{"formula": "CoMnF6", "sg": "C2, no. 5", "xc": "r2SCAN+U", "average volume per atom [Å³/atom]": 12.2}
{"formula": "Pb2TeSe", "sg": "R-3m", "xc": "r2SCAN+rVV10", "average volume per atom [Å³/atom]": 31.6}